Computed values

Within LDA, hexagonal ordered CuSe$_{0.5}$Te$_{0.5}$ in P$\bar{6}$m2 is found to have a density of states within about 0.2 eV of the Fermi level of 0.509 states/eV per atom and a mean Fermi velocity of 7.009 10⁵ m/s. Within PBE, orthorhombic ordered Li$_{2}$Sn$_{0.5}$Si$_{0.5}$P$_{2}$ in Amm2 is found to have a density of states within about 0.2 eV of the Fermi level of 0.218 states/eV per atom. Within r2SCAN, orthorhombic IrPtSi$_{2}$ in Pmn2$_{1}$ (+1% uniaxial strain along [100], other dimensions held) is found to have a density of states within about 0.2 eV of the Fermi level of 0.123 states/eV per atom, an energy relative to the unstrained cell of 1.460 meV/atom and a uniaxial stress, positive in tension of 3.161 GPa. Within PBE, rhombohedral ordered Ge$_{0.125}$Si$_{0.875}$ in R3 is found to have a density of states within about 0.2 eV of the Fermi level of 0.100 states/eV per atom. Within PBEsol, cubic Cu$_{2}$IrGa in Fm$\bar{3}$m (at 10 GPa) is found to have a density of states within about 0.2 eV of the Fermi level of 0.428 states/eV per atom and a mean Fermi velocity of 7.051 10⁵ m/s. Within r2SCAN, PrAu₂Cd in Fm3̄m, #225 (remark: not the ground state; doubtful: the cells may be in different spin or electronic states, so their differences needn't come from the stated change) is found to have a density of states within about 0.2 eV of the Fermi level of 2.125 states/eV per atom, a mean Fermi velocity of 1.801 10⁵ m/s, a spin polarisation near the Fermi level of 72.45 % and a largest spin moment on one atom of 2.032 μB. trigonal TaW$_{2}$MoN$_{4}$ in P$\bar{3}$m1 (-2.4% biaxial strain in the (0001) plane) was studied in rSCAN, where its density of states within about 0.2 eV of the Fermi level equals 0.390 states/eV per atom. YTiGe in P4/nmm (+2.4% biaxial strain in the (001) plane) was studied in rSCAN, where its density of states within about 0.2 eV of the Fermi level equals 0.930 states/eV per atom. orthorhombic CMoNTi₂W in Imm2, no. 44 ((001)-plane biaxial strain: +1.5%) was studied in LDA (VWN), where its density of states within about 0.2 eV of the Fermi level equals 0.878 states/eV per atom. Within r2SCAN, rhombohedral Zr$_{6}$CN$_{3}$ in R3 is found to have a density of states within about 0.2 eV of the Fermi level of 0.594 states/eV per atom. Within vdW-DF-cx, trigonal NbSSe in P$\bar{3}$m1 is found to have a density of states within about 0.2 eV of the Fermi level of 0.921 states/eV per atom. cubic barium metal (Ba) in Im$\bar{3}$m was studied in PBEsol, where its density of states within about 0.2 eV of the Fermi level equals 1.224 states/eV per atom, its mean Fermi velocity equals 3.993 10⁵ m/s, its shear modulus (Hill average) equals 6.46 GPa, its Young's modulus (Hill average) equals 15.76 GPa, its elastic constant C11 equals 12.99 GPa and its elastic constant C12 equals 7.55 GPa. In experiments on it, the shear modulus is 4.9 GPa (bcc), the Young's modulus is 12.4 GPa (BCC, 298 K), the C11 is 12.6 GPa (single crystal) and the C12 is 8 GPa (single crystal).